HISS run on monoclinic hafnium oxide in P2_1/c, N atom occupying an O lattice site (N_O), on O bonded to 3 Hf at 2.08 Å on average, magnetization 0 μB per cell at charge +3 and 1 μB per cell at charge +2, not the lowest-energy form at charge +3 (remark: one charge is never the lowest (negative U); a lower electronic state was found; such values missed their lab check) finished: vertical emission energy for radiative electron capture at charge state +3 = 4.16 eV